DFT results

formula & space group & case & theory & remark & calculated band gap [eV] & experiment \\
\hline
(Y$_{0.625}$Lu$_{0.375}$)$_2$O$_3$ & Ia$\bar{3}$ & randomly substituted solid solution & HSE06 & - & 5.53 & - \\
LaY0.75In0.25O3 & Pnma & random alloy & HSE06 & - & 5.66 & - \\
Ti$_{3.5}$V$_{0.5}$O$_7$ & P1 & randomly substituted solid solution & HSE06 & - & 1.09 & - \\
Ge$_3$Ta$_5$ & I4/mcm & - & r²SCAN & - & 0.00 & band gap = 0 eV (α, metallic, no gap) \\
AcITl & R$\bar{3}$m & - & r2SCAN+rVV10 & - & 0.50 & - \\
HfS$_4$Te & C2/m & - & r2SCAN+rVV10 & - & 1.13 & - \\
In6W0.25Te0.75O12 & R-3 & random alloy & HSE06 & - & 3.04 & - \\
Sc0.2In1.8Ge2O7 & C2/m & random alloy & HSE06 & - & 4.02 & - \\
Ta3NbSe2 & P4mm & - & r2SCAN+rVV10 & - & 0.00 & - \\
CuAl(Te$_{0.375}$S$_{0.625}$)$_2$ & I$\bar{4}$2d & randomly substituted solid solution & HSE06 & - & 2.21 & - \\
BaMg2Si2 & I4/mmm & - & r²SCAN & - & 0.00 & - \\
Ba0.75Ca0.25MoO4 & I41/a & random alloy & HSE06 & - & 5.38 & - \\
Te(O$_{0.9375}$S$_{0.0625}$)$_2$ & P4$_1$2$_1$2 & randomly substituted solid solution & HSE06 & - & 3.46 & - \\
MgTe$_{0.938}$O$_{0.062}$ & P6$_3$mc & randomly substituted solid solution & HSE06 & - & 2.42 & - \\
Sn$_{0.738}$S$_{0.262}$O$_2$ & P4$_2$/mnm & randomly substituted solid solution & HSE06 & The cell didn't keep the structure that is given, since its atoms lie 0.29 Å (rms) from their sites, so its values are those of a distorted form; Its mixing energy is beyond any such alloy's, so the calculation probably failed & 2.27 & - \\
V$_{0.375}$Ti$_{0.625}$O$_2$ & Pmma & randomly substituted solid solution & HSE06 & The cell didn't keep the structure that is given, since the atoms of one kind of site moved 0.10 Å together, so its values are those of a distorted form & 2.19 & - \\
PdSbTi$_6$ & Pm$\bar{3}$ & - & r²SCAN & - & 0.00 & - \\
AgMg2AlSe4 & I-42m & - & r2SCAN+rVV10 & - & 2.38 & - \\
As2S2.833O0.167 & P21/c & random alloy & HSE06 & - & 2.80 & - \\
MgTiCrO4 & P1 & random alloy & HSE06 & - & 2.30 & - \\
PtTe$_4$V & C2/m & - & r2SCAN+rVV10 & - & 0.00 & - \\
HZO & P$\bar{4}$m2 & - & r²SCAN & - & 4.85 & - \\
(Gd$_{0.25}$La$_{0.75}$)$_2$Sn$_2$O$_7$ & Fd$\bar{3}$m & randomly substituted solid solution & HSE06 & - & 4.44 & - \\
Pt$_{0.943}$Po$_{0.057}$S$_2$ & P$\bar{3}$m1 & randomly substituted solid solution & HSE06 & - & 1.27 & - \\
B$_4$C$_3$Ni$_4$Y$_3$ & I4/mmm & - & r²SCAN & - & 0.00 & - \\
Cl$_6$Hg$_2$Pb & P$\bar{1}$ & - & r2SCAN+rVV10 & - & 2.83 & - \\
Br$_5$PuY & P2$_1$/m & - & r2SCAN+rVV10 & - & 0.00 & - \\
Bi$_2$PbPo$_4$ & R$\bar{3}$m & - & r2SCAN+rVV10 & - & 0.19 & - \\
Mo(Se$_{0.889}$S$_{0.111}$)$_2$ & P6$_3$/mmc & randomly substituted solid solution & HSE06 & - & 1.40 & - \\
Cu2CdSnTe1.5S2.5 & I-42m & random alloy & HSE06 & - & 0.83 & - \\
LuMnRh$_2$ & Fm$\bar{3}$m & - & r²SCAN & - & 0.00 & - \\
YLuO$_3$ & Ia$\bar{3}$ & randomly substituted solid solution & HSE06 & - & 5.48 & - \\